When Cd$_{2}$ORb$_{2}$Se$_{2}$ (C2/m) is calculated with MACE-MPA-0 (machine-learned potential), the heat of formation is -1.05 eV atom⁻¹.
When BrI$_{5}$Ir$_{2}$ (Cm) is calculated with rVV10, the heat of formation is -0.51 eV atom⁻¹.
We ran LDA on Ba$_{4}$Ga$_{6}$PbPt$_{4}$Sn (P1) (remark: doubtful: it includes the strain energy of another functional's geometry) and found that its heat of formation is -0.71 eV atom⁻¹.
We ran PBEsol on B$_{2}$CCo$_{2}$Tm (I4/mmm) and found that its heat of formation is -0.43 eV atom⁻¹.
We ran r2SCAN on AsCa$_{2}$MgP (Cmc2$_{1}$) and found that its heat of formation is -1.26 eV atom⁻¹.
We ran PBEsol on Ag3Al (P-6m2) and found that its heat of formation is -0.07 eV atom⁻¹.
When Ag$_{2}$AuBiCa$_{4}$ (R$\bar{3}$m) is calculated with vdW-DF-cx, the heat of formation is -0.60 eV atom⁻¹.
When Ti2Sn2SSe7 (Cm) is calculated with r2SCAN (remark: doubtful: it includes the strain energy of another functional's geometry), the heat of formation is -0.82 eV atom⁻¹.
When Ti$_{2}$V$_{4}$W$_{3}$ (P$\bar{3}$m1) is calculated with MACE-MPA-0 (machine-learned potential), the heat of formation is -0.02 eV atom⁻¹.
When TiWN (I41md) is calculated with LDA (remark: doubtful: it includes the strain energy of another functional's geometry), the heat of formation is -1.05 eV atom⁻¹.
We ran r2SCAN on Ba$_{4}$Cd$_{3}$O$_{4}$S$_{4}$Zn (Cm) (remark: doubtful: it includes the strain energy of another functional's geometry) and found that its heat of formation is -1.93 eV atom⁻¹.
When C$_{2}$Nb$_{3}$ (R$\bar{3}$c) is calculated with PET-OMat-S (machine-learned potential), the heat of formation is -0.53 eV atom⁻¹.